Simulation summary

r²SCAN+rVV10 run on Pd1 Pt1 S4 Se8 Ta4, nanosheet (remark: doubtful: it includes the strain energy of another functional's geometry) finished: ΔE_mix vs. isostructural 2D PdTa₂S₂Se₄ and 2D PtTa₂S₂Se₄ = -0.668 meV atom⁻¹